Calculated properties

Q: What does ωB97M-V/C-PCM//B3LYP-D4 give for the transformation of H2O2 plus Ge(OH)2(GeH3)(OGeH3) into Ge(OH)2(OOH)(GeH3) plus GeH3(OH) under aqueous conditions (1 molar in pure water, molecules treated as undissociated, explicit solvent omitted) (remark: checked against only a few measurements)?
A: The free-energy change ΔG from reactants to products at 25 °C is 9.4 kJ/mol.

Task: estimate the G0W0@ωB97X-D3(BJ)//ωB97X-D3(BJ) result for gaseous PCl2(SH) (name: dichloro(sulfanyl)phosphine).
Answer: binding energy of occupied level 1 counted down from the HOMO, degenerate levels counted once 10.0 eV, binding energy of occupied level 2 counted down from the HOMO, degenerate levels counted once 10.6 eV, binding energy of occupied level 3 counted down from the HOMO, degenerate levels counted once 11.8 eV, binding energy of occupied level 4 counted down from the HOMO, degenerate levels counted once 12.4 eV, binding energy of occupied level 5 counted down from the HOMO, degenerate levels counted once 13.2 eV and binding energy of occupied level 6 counted down from the HOMO, degenerate levels counted once 14.3 eV

Task: estimate the optB88-vdW//rev-vdW-DF2 result for the reaction Ti(N(CH3)2)3(Cp)* → Ti(N(CH3)2)2(Cp)* + N(CH3)2* on N/Ti-terminated TiN(100) (remark: the same calculation in rev-vdW-DF2 missed its lab check).
Answer: forward barrier Ea,fwd, referenced to the adsorbed reactant 1.24 eV

Q: What does r²SCAN give for an added chlorine atom in amorphous W36Si14N50 (in one cell, at the most stable site, with nearby atoms W 2.54, W 2.75, N 2.77, N 2.85, W 3.18 Å away) (remark: a learned potential made the glass)?
A: The chlorine vibrational wavenumber in the fixed host (lowest of three modes) is 190 cm^-1, the frequency of the second-lowest of the three chlorine vibrational modes with the host held fixed is 225 cm^-1 and the highest of the three local vibrational mode (LVM) frequencies of Cl in the frozen host is 260 cm^-1.